First-principles data

r²SCAN+rVV10 gives a disordered solid solution of Hg0.867V0.133Se [F-43m] a V/N of 28.4 Å^3/atom. r²SCAN gives FeNi3 (20-1) [C2/m] (terminated by half a layer of Fe over Ni) an on-site magnetic moment μ of the outermost Fe atoms of 3.15 Bohr magnetons and an on-site magnetic moment μ of the outermost Ni atoms of 0.88 Bohr magnetons. r²SCAN+rVV10 gives wurtzite aluminium antimonide (11-20) (terminated by AlSb over AlSb) an outward displacement of the outermost Al atoms relative to the slab centre of -0.55 Å and an outward displacement of the outermost Sb atoms relative to the slab centre of 0.23 Å. r²SCAN predicts that Ca2MgO3 (10-11) [P-3m1] (terminated by half a layer of Ca over O and Mg, from the bulk band edges) has an E_vac − E_CBM of -0.82 eV. r²SCAN+rVV10 with HSE06 band edges gives Cu at an interstitial site (Cu_i) in trigonal elemental selenium [P3121] (in the growth environment that most promotes this defect) a formation energy (charge +1, Fermi level at VBM) of 0.57 eV, a formation energy (charge 0, Fermi level at VBM) of 1.38 eV, a formation energy (charge -1, Fermi level at VBM) of 2.43 eV, a formation energy (charge -2, Fermi level at VBM) of 4.06 eV and a formation energy (charge -3, Fermi level at VBM) of 5.43 eV. r²SCAN predicts that α-dititanium trioxide (10-11) (terminated by O over Ti, O and Ti) has a specific surface energy of 1.87 J m-2. r²SCAN gives a self-trapped hole (STH) in BaNdGaO4 [P212121] a polaron self-trapping energy of 0.59 eV, a level position above the VBM of 2.03 eV and an energy cost of the lattice distortion of 1.44 eV. r²SCAN gives the (001) surface of BaMn2Ge2 [I4/mmm] (ending in half a plane of Ba over Ge) a half the trace of the surface stress tensor (tensile positive) of 0.6 N/m. HSE06 gives AgScP2Se6 [P-31c] a computed monolayer band gap of 2.57 eV. r²SCAN with HSE06 band edges predicts that a missing P atom (VP) in Mg2Si2As3P [C2] (remark: further charges may be stable) has a trap level Et − Ev (+/3+) of 0.10 eV, a trap depth Ec − Et (+/3+) of 1.74 eV, a trap level Et − Ev (0/+) of 0.86 eV, a trap depth Ec − Et (0/+) of 0.98 eV, a trap level Et − Ev (−/0) of 1.14 eV and a trap depth Ec − Et (−/0) of 0.69 eV. r²SCAN gives CaAu2 (011) [Imma] (terminated by Au over CaAu) a work function of 3.77 eV. r²SCAN+rVV10 with HSE06 band edges predicts that Al vacancy in AgCd2AlTe4 [I-42m] (in the growth that favours it most) has a formation energy (charge +3, Fermi level at VBM) of 1.83 eV, a formation energy (charge +2, Fermi level at VBM) of 1.80 eV, a formation energy (charge 0, Fermi level at VBM) of 1.85 eV, a formation energy (charge -1, Fermi level at VBM) of 2.53 eV, a formation energy (charge -2, Fermi level at VBM) of 3.38 eV and a formation energy (charge -3, Fermi level at VBM) of 4.71 eV. r²SCAN with HSE06 band edges gives a missing F atom (VF) in Mg2(SeO3)F2 [Pnma] (in the growth environment that most promotes this defect) (remark: further charges may be stable) a midgap formation energy of 1.98 eV. r²SCAN with HSE06 band edges gives Se vacancy in PtSnSe [Pca21] (in the growth that favours it most) (remark: further charges may be stable) a midgap formation energy of 1.99 eV. r²SCAN with HSE06 band edges gives a Na antisite on the Ta site (NaTa) in NaBa3TaO6 [R-3c] (remark: further charges may be stable) a number of unpaired electrons (q = 0) of 4, a number of unpaired electrons (q = -1) of 1, a number of unpaired electrons (q = -2) of 0.00, a number of unpaired electrons (q = -3) of 1 and a number of unpaired electrons (q = -4) of 0.00. r²SCAN with HSE06 band edges gives interstitial S (S_i) in SrSnS3 [Pnma] (in the growth environment that most promotes this defect) a midgap formation energy of 1.93 eV. r²SCAN+rVV10 gives a neutral missing Al atom (VAl) in CdAlAsSe [R3m] (Al-rich) (remark: ends as Se on Al's site beside a vacancy of Se) a formation enthalpy of 4.36 eV. r²SCAN+rVV10 predicts that the (001) surface of Ba14Cu2In4N7 [P2/m] (ending in half a plane of In over In) has a work function of 2.88 eV. r²SCAN predicts that HoCo3Cu2 (10-10) [P6/mmm] (terminated by Cu over 2 Co) has a work function of 4.41 eV. r²SCAN gives CaCu4P2 (110) [P42/mnm] (terminated by 2 Cu over 2 Cu and P) a work function of 4.36 eV. r²SCAN gives the (10-10) surface plane of nickel cyanamide (NiCN2) [P63/mmc] (terminated by CN2 over 2 Ni, from the bulk band edges) an E_vac − E_CBM of 4.18 eV. r²SCAN gives the (100) surface of Tm4Ni2InGe4 [C2/m] (ending in half a plane of In over Ge) a work function of 4.24 eV. r²SCAN with HSE06 band edges predicts that Sn vacancy in Li2CdSnS4 [Pmn21] (in the growth that favours it most) (remark: further charges may be stable) has a formation energy (charge -4, Fermi level at VBM) of 13.93 eV. r²SCAN with HSE06 band edges predicts that H at an interstitial site (H_i) in IrSbP [P21/c] (in the growth environment that most promotes this defect) has a formation energy (charge +1, Fermi level at VBM) of 1.16 eV, a formation energy (charge 0, Fermi level at VBM) of 2.42 eV and a formation energy (charge -1, Fermi level at VBM) of 3.33 eV.